First-principles data

LaF3(0001) facet, ligand transfer F* + SnCl4 → Cl* + SnFCl3, which hands Cl to a top La atom (originally bonded to 9 F), lateral cell area of 1.33 nm² | transition-state theory on HSE06-D3(BJ)//r2SCAN+rVV10 (remark: r2SCAN+rVV10 missed its lab check on barriers; a lower path may exist; the products lie above the transition state) | log10 of the rate of crossing the barrier in s⁻¹ (from the gas at 1 Torr, per free site, 250 °C): 2.0 | log10 of the rate of crossing the barrier in s⁻¹ (from the gas at 1 Torr, per free site, 350 °C): 1.6 | log10 of the rate constant of crossing the barrier in s⁻¹ (from the adsorbed state, 150 °C): -0.3 | log10 of the rate constant of crossing the barrier in s⁻¹ (from the adsorbed state, 250 °C): 2.1 | log10 of the rate constant of crossing the barrier in s⁻¹ (from the adsorbed state, 350 °C): 3.6
amorphous Si3N4 substrate covered with NH2 at 4.3 per nm² and NH at 4.3 per nm², etch step (*N)SiF3 + HCl(g) → *NH + SiClF3(g) (HCl breaking the last Si-N back bond; once the site has reacted with 2 HF), initial d(Si-F) = 1.57, 1.58, 1.59 Å and d(Si-N) = 1.68 Å at the reacting Si, 1.68 Å bond broken, cell area 1.16 nm² | transition-state theory on r2SCAN+rVV10 (remark: this method missed its lab check on barriers; a higher saddle may lie on the way; its edge-sharing tetrahedra may be unusually reactive; one patch of a glass that a learned potential made; one site of one small amorphous model; the reference surface relaxed to a lower form; the surface is metastable, as it has a lower form) | log10 of the rate of crossing the barrier in s⁻¹ (from the gas at 1 Torr, per free site, 250 °C): -18.1 | log10 of the rate of crossing the barrier in s⁻¹ (from the gas at 1 Torr, per free site, 600 °C): -9.9
otherwise clean (10-10)-oriented GaN surface, reaction N2H4(g) + C2H5* → N2H3* + C2H6(g) (exchange with a surface group; the molecule's H atom bonds to the surface group's C atom, and the rest of the molecule stays on the surface) at a surface Ga atom, H* on an N next to the site, 1.32 nm² cell | transition-state theory on RPBE//r2SCAN+rVV10 (remark: not checked against measurements) | log10 of the rate of crossing the barrier in s⁻¹ (from the gas at 1 Torr, per free site, 700 °C): -1.7 | log10 of the rate of crossing the barrier in s⁻¹ (from the gas at 1 Torr, per free site, 900 °C): -1.1 | log10 of the rate of crossing the barrier in s⁻¹ (from the gas at 1 Torr, per free site, 1100 °C): -0.7 | log10 of the rate constant of crossing the barrier in s⁻¹ (from the adsorbed state, 700 °C): 4.7 | log10 of the rate constant of crossing the barrier in s⁻¹ (from the adsorbed state, 900 °C): 6.2 | log10 of the rate constant of crossing the barrier in s⁻¹ (from the adsorbed state, 1100 °C): 7.3
amorphous SiO2 with 4.1 OH per nm², etch step (*O)SiF3 + Cl2(g) → *OCl + SiClF3(g) (Cl2 breaking the last Si-O back bond; once the site has reacted with 1 HF), at the Si that starts bonded to F at 1.56, F at 1.57, F at 1.58 and O at 1.59 Å, whose 1.59 Å bond breaks, 1.45 nm² cell | transition-state theory on r2SCAN+rVV10 (remark: this method missed its lab check on barriers; a lower path may exist; one patch of a glass that a learned potential made; one site of one small amorphous model; the surface is metastable, as it has a lower form) | log10 of the rate of crossing the barrier in s⁻¹ (from the gas at 1 Torr, per free site, 25 °C): -48.6 | log10 of the rate of crossing the barrier in s⁻¹ (from the gas at 1 Torr, per free site, 250 °C): -27.0 | log10 of the rate of crossing the barrier in s⁻¹ (from the gas at 1 Torr, per free site, 600 °C): -15.3 | log10 of the rate constant of crossing the barrier in s⁻¹ (from the adsorbed state, 25 °C): -45.1 | log10 of the rate constant of crossing the barrier in s⁻¹ (from the adsorbed state, 250 °C): -20.7 | log10 of the rate constant of crossing the barrier in s⁻¹ (from the adsorbed state, 600 °C): -7.8
NiCl2(10-14) facet, ligand transfer Cl* + CH3COOH → CH3COO* + HCl, which hands CH3COO to a top Ni atom (originally bonded to 5 Cl), lateral cell area of 1.44 nm² | transition-state theory on RPBE//r2SCAN+rVV10 (remark: r2SCAN+rVV10 missed its lab check on barriers) | log10 of the rate of crossing the barrier in s⁻¹ (from the gas at 1 Torr, per free site, 150 °C): -11.2 | log10 of the rate of crossing the barrier in s⁻¹ (from the gas at 1 Torr, per free site, 250 °C): -9.0 | log10 of the rate of crossing the barrier in s⁻¹ (from the gas at 1 Torr, per free site, 350 °C): -7.4 | log10 of the rate constant of crossing the barrier in s⁻¹ (from the adsorbed state, 150 °C): -2.3 | log10 of the rate constant of crossing the barrier in s⁻¹ (from the adsorbed state, 250 °C): 0.6 | log10 of the rate constant of crossing the barrier in s⁻¹ (from the adsorbed state, 350 °C): 2.6
(001)-oriented Si with an otherwise Cl-saturated 2×1 surface reconstruction, reaction GeH3SiH3(g) → GeH3* + SiH3* (dissociative adsorption) at the two atoms of one dimer (bare Si and bare Si), periodic cell with a 2.36 nm² cross section | transition-state theory on RPBE//r2SCAN+rVV10 (remark: r2SCAN+rVV10 missed its lab check on barriers; a lower path may exist) | log10 of the rate of crossing the barrier in s⁻¹ (from the gas at 1 Torr, per free site, 400 °C): -7.8 | log10 of the rate of crossing the barrier in s⁻¹ (from the gas at 1 Torr, per free site, 600 °C): -5.6 | log10 of the rate of crossing the barrier in s⁻¹ (from the gas at 1 Torr, per free site, 800 °C): -4.1 | log10 of the rate of crossing the barrier in s⁻¹ (from the gas at 1 Torr, per free site, 1000 °C): -3.1
(10-14) surface of CoCl2 with one extra CoCl2 unit, ligand transfer Cl* + Hhfac → hfac* + HCl, which hands hfac to the added Co atom (originally bonded to 4 Cl), lateral cell area of 1.49 nm² | transition-state theory on rev-vdW-DF2//r2SCAN+rVV10 (remark: r2SCAN+rVV10 missed its lab check on barriers; a higher saddle may lie on the way) | log10 of the rate of crossing the barrier in s⁻¹ (from the gas at 1 Torr, per free site, 150 °C): 2.2 | log10 of the rate of crossing the barrier in s⁻¹ (from the gas at 1 Torr, per free site, 250 °C): 1.6 | log10 of the rate of crossing the barrier in s⁻¹ (from the gas at 1 Torr, per free site, 350 °C): 1.3 | log10 of the rate constant of crossing the barrier in s⁻¹ (from the adsorbed state, 150 °C): 6.7 | log10 of the rate constant of crossing the barrier in s⁻¹ (from the adsorbed state, 250 °C): 7.8 | log10 of the rate constant of crossing the barrier in s⁻¹ (from the adsorbed state, 350 °C): 8.6
bare (110) surface of InAs, etch step PF3(g) → F (on 1 In) + PF2 (on 1 As) (PF3 breaking its P-F bond), periodic slab with a lateral area of 1.57 nm² | transition-state theory on rev-vdW-DF2//r2SCAN+rVV10 (remark: not checked against measurements; the saddle may be that of another motion) | log10 of the rate of crossing the barrier in s⁻¹ (from the gas at 1 Torr, per free site, 25 °C): -3.7 | log10 of the rate of crossing the barrier in s⁻¹ (from the gas at 1 Torr, per free site, 250 °C): -1.5 | log10 of the rate of crossing the barrier in s⁻¹ (from the gas at 1 Torr, per free site, 600 °C): -0.2 | log10 of the rate constant of crossing the barrier in s⁻¹ (from the adsorbed state, 25 °C): 2.9 | log10 of the rate constant of crossing the barrier in s⁻¹ (from the adsorbed state, 250 °C): 6.8 | log10 of the rate constant of crossing the barrier in s⁻¹ (from the adsorbed state, 600 °C): 8.9
hexagonal La2O3(0001) hydroxylated to 10.0 OH/nm², reaction O-Zr(C5H5)(NMe2)2* + H2O → O-Zr(C5H5)(NMe2)(OH)* + HNMe2 (co-reactant's ligand exchange; following O-H* + ZrCp(NMe2)3 → O-Zr(C5H5)(NMe2)2* + HNMe2; the grafted Zr is bonded to one O and one OH of the surface), 1.20 nm² slab cell | transition-state theory on RPBE//r2SCAN+rVV10 (remark: r2SCAN+rVV10 missed its lab check on barriers; the barrier may be largely the molecule's release from another site) | log10 of the rate of crossing the barrier in s⁻¹ (from the gas at 1 Torr, per free site, 400 °C): 1.5 | log10 of the rate constant of crossing the barrier in s⁻¹ (from the adsorbed state, 100 °C): 9.3 | log10 of the rate constant of crossing the barrier in s⁻¹ (from the adsorbed state, 200 °C): 10.1
monolayer h-BN, reaction H2O → OH* + H* (dissociative adsorption), 1.35 nm² cell | transition-state theory on r2SCAN+rVV10 (remark: this method missed its lab check on barriers) | log10 of the rate of crossing the barrier in s⁻¹ (from the gas at 1 Torr, per free site, 100 °C): -16.4 | log10 of the rate of crossing the barrier in s⁻¹ (from the gas at 1 Torr, per free site, 200 °C): -12.5 | log10 of the rate of crossing the barrier in s⁻¹ (from the gas at 1 Torr, per free site, 300 °C): -10.0 | log10 of the rate of crossing the barrier in s⁻¹ (from the gas at 1 Torr, per free site, 400 °C): -8.3 | log10 of the rate constant of crossing the barrier in s⁻¹ (from the adsorbed state, 100 °C): -9.7
hydroxylated rutile SnO2(110) with 4.7 terminal and 4.7 bridging OH groups per nm², reaction OH* + AcOH → OAc* + H2O (surface group's replacement), 1.29 nm² slab cell | transition-state theory on rev-vdW-DF2//r2SCAN+rVV10 (remark: not checked against measurements; sensitive to the slab's thickness) | log10 of the rate of crossing the barrier in s⁻¹ (from the gas at 1 Torr, per free site, 100 °C): -4.2 | log10 of the rate of crossing the barrier in s⁻¹ (from the gas at 1 Torr, per free site, 200 °C): -3.4 | log10 of the rate of crossing the barrier in s⁻¹ (from the gas at 1 Torr, per free site, 300 °C): -2.9 | log10 of the rate of crossing the barrier in s⁻¹ (from the gas at 1 Torr, per free site, 400 °C): -2.5 | log10 of the rate constant of crossing the barrier in s⁻¹ (from the adsorbed state, 100 °C): -0.4 | log10 of the rate constant of crossing the barrier in s⁻¹ (from the adsorbed state, 200 °C): 2.1
α-AlF3(01-12), five-coordinated site, ligand transfer F* + SiCl4 → Cl* + SiFCl3, which hands Cl to a top Al atom (originally bonded to 5 F; already with 1 Cl in place of as many F), lateral cell area of 1.92 nm² | transition-state theory on rev-vdW-DF2//r2SCAN+rVV10 (remark: r2SCAN+rVV10 missed its lab check on barriers; other bonds change too; the barrier may be largely the molecule's release from another site) | log10 of the rate of crossing the barrier in s⁻¹ (from the gas at 1 Torr, per free site, 150 °C): -1.7 | log10 of the rate of crossing the barrier in s⁻¹ (from the gas at 1 Torr, per free site, 250 °C): -1.3 | log10 of the rate of crossing the barrier in s⁻¹ (from the gas at 1 Torr, per free site, 350 °C): -1.0 | log10 of the rate constant of crossing the barrier in s⁻¹ (from the adsorbed state, 150 °C): 4.4 | log10 of the rate constant of crossing the barrier in s⁻¹ (from the adsorbed state, 250 °C): 5.8 | log10 of the rate constant of crossing the barrier in s⁻¹ (from the adsorbed state, 350 °C): 6.7
bare InP(110) surface, etch step CH2F2(g) → CH2F (on 1 P) + F (on 1 In) (CH2F2 breaking its C-F bond), lateral cell area of 1.47 nm² | transition-state theory on RPBE//r2SCAN+rVV10 (remark: not checked against measurements) | log10 of the rate of crossing the barrier in s⁻¹ (from the gas at 1 Torr, per free site, 25 °C): -17.6 | log10 of the rate of crossing the barrier in s⁻¹ (from the gas at 1 Torr, per free site, 250 °C): -9.3 | log10 of the rate of crossing the barrier in s⁻¹ (from the gas at 1 Torr, per free site, 600 °C): -4.7
Si0.5Ge0.5(100)-p(2×2) buckled-dimer surface, no adsorbates, etch step CH3Cl(g) → CH3 (on 1 Ge) + Cl (on 1 Si) (CH3Cl breaking its C-Cl bond), periodic slab with a lateral area of 1.22 nm² | transition-state theory on HSE06-D3(BJ)//r2SCAN+rVV10 (remark: not checked against measurements; one random arrangement of the alloy) | log10 of the rate of crossing the barrier in s⁻¹ (from the gas at 1 Torr, per free site, 600 °C): 4.5 | log10 of the rate constant of crossing the barrier in s⁻¹ (from the adsorbed state, 25 °C): 7.5 | log10 of the rate constant of crossing the barrier in s⁻¹ (from the adsorbed state, 250 °C): 9.7 | log10 of the rate constant of crossing the barrier in s⁻¹ (from the adsorbed state, 600 °C): 10.8
clean InN (11-20), reaction N2H4(g) → N2H3* + H* (dissociative adsorption; N2H3 goes to the In atom and H to the N atom) at two bonded surface atoms (bare In and bare N), 1.40 nm² slab cell | transition-state theory on rev-vdW-DF2//r2SCAN+rVV10 (remark: r2SCAN+rVV10 missed its lab check on barriers; a higher saddle may lie on the way) | log10 of the rate of crossing the barrier in s⁻¹ (from the gas at 1 Torr, per free site, 700 °C): 4.8 | log10 of the rate constant of crossing the barrier in s⁻¹ (from the adsorbed state, 400 °C): 5.0 | log10 of the rate constant of crossing the barrier in s⁻¹ (from the adsorbed state, 550 °C): 6.6 | log10 of the rate constant of crossing the barrier in s⁻¹ (from the adsorbed state, 700 °C): 7.7
Ge(100)(2×1)-Cl, one Cl atop each dimer atom, etch step (*Ge)GeCl3 + Br(g) → *Ge• + GeBrCl3(g) (Br• breaking the last Ge-Ge back bond; once the site has reacted with 2 Cl2), lateral cell area of 1.28 nm² | transition-state theory on r2SCAN+rVV10 (remark: this method missed its lab check on barriers; includes the strain of a crowded layer; semilocal DFT tends to lower or remove radicals' barriers; without the halogen atom's spin-orbit coupling) | log10 of the rate of crossing the barrier in s⁻¹ (from the gas at 1 Torr, per free site, 25 °C): 1.4 | log10 of the rate of crossing the barrier in s⁻¹ (from the gas at 1 Torr, per free site, 250 °C): 2.6 | log10 of the rate of crossing the barrier in s⁻¹ (from the gas at 1 Torr, per free site, 600 °C): 3.2